First-principles data

[r²SCAN+rVV10//rev-vdW-DF2] Ti3Si (space group No. 86): enthalpy of formation = -0.55 eV atom⁻¹
[B3LYP-D4/C-PCM] Si–Si bond cleavage in the silicon cluster model Si(SiH3)F2-SiH3 by two HF molecules in aqueous solution, 3 further explicit waters, etchant at 1 mol/L, its parts already together, associative path (remark: this method missed its lab check): ΔG(lower → upper point) at T = 25 °C using the barrier-determining pair from ωB97M-V = 114.1 kJ mol⁻¹
[harmonic transition-state theory on rev-vdW-DF2] dissociation of adsorbed IrH(PF3)3 into adsorbed Ir(PF3)3 and H on Ir(111) (remark: this method missed its lab check on barriers): log10 of the rate constant of the forward reaction in s⁻¹ at 200 °C = 12.7, log10 of the rate constant of the forward reaction in s⁻¹ at 300 °C = 12.8, log10 of the rate constant of the forward reaction in s⁻¹ at 400 °C = 12.9, log10 of the reverse rate coefficient in s⁻¹ per surface site at 300 °C, for unit coverages of the reacting species = 10.2
[DD-RSH-CAM] 4H-silicon carbide (space group No. 186), substitutional scandium impurity at the silicon site, on the 2a site with 4 C neighbours at a mean 1.88 Å (remark: a lower state may be missing; this method missed its lab check on levels): zero-phonon line energy E_ZPL for capture of an electron by the defect with charge 0 = 2.73 eV, reorganisation energy λ for electron capture by a centre of charge 0 = 0.45 eV, mean phonon energy E_ph for capture of an electron by the 0 charge state = 79 meV, Huang–Rhys factor S (lower bound, electron capture, q = 0) = 5.7, classical CC-diagram barrier to nonradiative electron trapping by a defect of charge 0 = 2.85 eV, emission maximum assuming radiative electron capture by a center of charge 0 = 2.28 eV
[r2SCAN] TiSi2 (space group Fddd), Nb on Si's site: QTAIM atomic charge q(Nb) = 0.43 e, atomic magnetic moment of niobium = 0.0 Bohr magnetons, relaxation volume = 8.5 Å3, closest Nb-Ti contact = 2.60 Å, closest Nb-Si contact = 2.65 Å
[r2SCAN] low quartz (silicon dioxide), substitutional bismuth impurity at the silicon site, net spin 1 μB at charge 0 and 0 μB at charge -1 (remark: one vibration describes it poorly; such barriers missed their lab check, and real ones can be far lower): classical h⁺ capture barrier (CCD curve crossing, q_initial = -1) = 0.96 eV, non-radiative hole-capture barrier by Marcus theory, starting from charge state -1 = 0.33 eV
[ωB97M-V//ωB97X-D3(BJ)] gas-phase ion-pair formation e⁻ + In(C5Me5)Me2 → In(C5Me5)Me⁺ + CH3⁻ + e⁻ (remark: not checked against measurements): 0 K thermochemical threshold energy = 7.79 eV
[ωB97M-V//PBE0-D3(BJ)] the gas-phase reaction MoO2F2 → MoOF2 + O (remark: not checked against measurements): molar enthalpy of reaction at 298 K = 593.0 kJ mol⁻¹